Simulation summary

TaNi6In (P4/mmm) was studied in r²SCAN+rVV10, where its heat of formation equals -0.25 eV atom⁻¹. yttrium monoaluminate (P21/m) was studied in r²SCAN, where its minimum optical phonon frequency ω_min at the Γ point (imaginary modes negative) equals 92.42 cm-1. HfZr3Cu2 (P4mm) was studied in vdW-DF-cx, where its heat of formation equals -0.15 eV atom⁻¹. Within LDA, Zn2YGe (P4/mmm) is found to have a volume per atom of 17.3 A^3/atom.